Compound & Space group & Theory & Remark & Energy of mixing from MgBe2N2 and MgBe2P2 in the P-3m1 structure [meV/atom] \\
\hline
Mg$_2$Be$_4$P$_3$N & Cm, no. 8 & GGA-PBE & doubtful: it includes the strain energy of another functional's geometry & 151.4 \\